crystal; space group; functional; remark; magnetic moment per atom [Bohr magnetons per atom]
rhombohedral Al₂NiGeO₆; R3; r2SCAN+U; the magnetic order is undecided; 0.00
tetragonal InPO₄; I4₁/a; r2SCAN; -; 0.00
cubic Nb₆Zr₂₀CaN₂₇; Fm3̄m; r2SCAN; -; 0.00
triclinic V₂Al₂Ni₅Cs₂O₁₄; P1̄; r2SCAN+U+rVV10; -; 0.00
monoclinic Ti₆Fe₆Zn₁₁O₃₂; C2/m; r2SCAN+U; -; 0.00
rhombohedral Hf₁₆Zn₁₅GeO₄₈; R3; r2SCAN; -; 0.00
monoclinic Nb₃₂Ge₁₅C; Cm; r2SCAN; -; 0.00
orthorhombic Ti₂HfSr₄O₁₀; Cmce; HSE06; -; 0.00
trigonal Sc₄Li₃O₅; P3̄m1; r2SCAN+rVV10; -; 0.00
cubic AlRhSb; F4̄3m; PBEsol; -; 0.00
monoclinic Sn₂Pd₃Ge; P2₁/c; r2SCAN; -; 0.00
trigonal W₁₈HgS₃₅; P3m1; vdW-DF3-opt2; the magnetic order is undecided; 0.04
orthorhombic Zr₂CaO₅; Cmcm; HSE06; -; 0.00
trigonal Ni₅O₈; P3₁21; r2SCAN+U; -; 0.00
hexagonal Mo₃GaTe₃; P6₃/m; r2SCAN; -; 0.00
CrTa16Mo7O48; P1; r2SCAN+U; the magnetic order is undecided; 0.00